Within RPBE ΔSCF on r2SCAN+rVV10 geometries, a surface Rh atom (bonded to 9 Rh, and to 2 Si of the adsorbate; 0.2 Å above the adsorbate-free surface's top heavy atom) beside reacted Si2H6 (split into H2Si2 (on Rh) and 4 × H (on Rh)) on bare Rh(111) (coverage 1.01 per nm²) (remark: its lab check passed, but had no case like this; other products may be lower) is found to have a Rh 3d5/2 BE (vs. EF, one-point calibration to experiment) of 307.26 eV and a ΔBE(Rh 3d5/2) vs. the substrate peak of 0.04 eV.